We ran r2SCAN on Pd5Ag3Au4 in P-4m2, No. 115 and found that its volume is 16.3 Å³/atom.

We ran r2SCAN+U on TiVO2 in Pbcm, No. 57 and found that its bulk modulus is 162 GPa.

When the (0001) surface of V2CrMnSi in R3m is calculated with r2SCAN (remark: may be polar), the surface energy is 2.39 J/m2.

When SrBi2O4 in Pbam, No. 55 is calculated with r2SCAN+rVV10, the formation energy is -1.79 eV/atom.